Simulation summary

1. Si27As4 in I-43m, cubic, wavelength: 850, thickness: 600, diameter: 5, bias: 1.2, gap: HSE06, bands: hse06: a photodiode's simulation (drift-diffusion, with HSE06's gap and carriers and r2SCAN's spectrum) photodiode cut-off frequency 82.46 GHz, QE at 850 nm 26 %, bandwidth-efficiency product 21.77 GHz, photodiode saturation current density 35968.1 A/cm²
2. V6O7 in Fm-3m, cubic: DFT (r2SCAN) D_calc 5.64 g cm⁻³, cohesion energy 6.05 eV/atom, DOS at EF 0.24 per eV per atom
3. SrTi2O5 in Cmcm: TASK computed difference between the minimum direct gap and the fundamental gap with the TASK functional 0.01 eV
4. Hf5N4 in P-3m1: r2SCAN+D4 magnetic moment per atom 0.0 μB/atom